Calculated properties

Calculations on Si on the Dy site in cubic Dy2O3 (Wyckoff position 24d, coordinated by 6 O at an average distance of 2.28 Å) with DD-RSH-CAM (remark: a charge may not be stable; the host's gap may be too wide; this method missed its lab check; 4f levels left out) yield a transition level above valence band (-2/-3) of 6.65 eV and a transition level below conduction band (-2/-3) of 0.08 eV.

Calculations on the reaction Zn(N2H4)* + 2 F* → Zn vacancy + ZnF2(N2H4)(g) at a top Zn atom (originally bonded to 4 F and 1 O) on fluorinated wurtzite ZnO(101̄0) with 11.9 F/nm² (1.34 nm² cell) with ωB97M-V//r2SCAN+rVV10 (remark: not checked against measurements; the surface is metastable, as it has a lower form) yield a desorption energy of the etch product of 3.10 eV.

Calculations on gaseous AlH2(SiH3) (name: dihydrido(silyl)aluminium) with binary-encounter-Bethe (BEB) theory on Hartree-Fock orbitals with an ωB97M-V threshold (remark: not checked against measurements) yield an electron-impact ionization rate coefficient (Maxwellian electrons, kT = 2 eV) of 3e-16 m³/s, an electron-impact ionization rate coefficient (Maxwellian electrons, kT = 3 eV) of 2.5e-15 m³/s, an electron-impact ionization rate coefficient (Maxwellian electrons, kT = 5 eV) of 1.5e-14 m³/s and an electron-impact ionization rate coefficient (Maxwellian electrons, kT = 10 eV) of 7.3e-14 m³/s.

With r2SCAN+rVV10, we obtain for an O atom (in CH2O; bonded to C, and to Si of the surface; accepting an H bond from O) of reacted HCHO (turned into CH3O2 (with OH from the slab, on Si)) on (0001) face of low quartz (α-SiO₂), terminated by geminal silanols at 9.7 per nm² (coverage 0.70 per nm²) (remark: other products may be lower) a bond length O-C of 1.44 Å, a bond length O-Si (to the surface) of 1.64 Å, a hydrogen-bond length from H to its acceptor (accepted from O) of 1.70 Å and a height above the adsorbate-free surface's top heavy atom of 0.2 Å.

Calculations on the polar Pca2₁ phase of ZrO₂ with 6.25 cat.% Ti ((001) film at +1% biaxial strain, one quasi-random Zr30Ti2O64 cell) with PBEsol (remark: not checked against measurements) yield a calculated band gap (counting any defect levels) of 3.04 eV.

Calculations on Mn5Si3-type Si₃Y₅ (r2SCAN structure) with HSE06 yield a mean Fermi velocity of 2.83 ×10⁵ m/s.

Calculations on a free-standing 1.15 nm thick (111) film of Al (Fm-3m) (5 atomic layers, with 7.3 O atoms/nm² adsorbed in an ordered layer on the top face) with RPBE on rescaled r2SCAN geometries (remark: this method missed its lab check on elements' work functions) yield a work function (mean of the top and bottom faces) of 4.11 eV.

With transition-state theory on rev-vdW-DF2//r2SCAN+rVV10, we obtain for bis(ethylcyclopentadienyl)ruthenium adsorbed on a full inhibitor layer of CF3COOH (bound by CF3COOH → C2O2F3* + ½ H2; 6.1 per nm²), less one molecule per cell, on Cu (111), bare (1.48 nm² cell, gas at 10 Pa) (remark: not checked against measurements; the adsorbed precursor is ionized, so this holds only at about one per cell; with estimated vibrations) a log10 of the equilibrium fractional coverage by the intact molecule, ignoring reactions (250 °C) of -6.2.